formula; space group; case; theory; remark; result
half-Heusler ZrCoSb; -; neutral cobalt antisite on the antimony site, 24-atom simulation cell; DFT (PBEsol); doubtful: the moment doesn't fit the electron count, so bands are partly filled on this k-mesh; "net magnetic moment of the simulation cell (spin only) 1.349 Bohr magnetons; highest spin moment of any atom 1.531 Bohr magnetons"
HfZrO4; P21; (100) surface, 15.3 Å film; DFT (PBE); -; EA 3.7 eV
Sn3GeO8; Pmmm; nitrogen substitutional on oxygen (site 3 of 4), 1 of 16 replaced; DFT (r2SCAN); -; "net magnetic moment of the simulation cell (spin only) 1 Bohr magnetons; highest spin moment of any atom 0.623 Bohr magnetons"
Hf6Al2CN; C2/m; -; DFT (PBEsol); -; formation enthalpy -0.8 eV atom⁻¹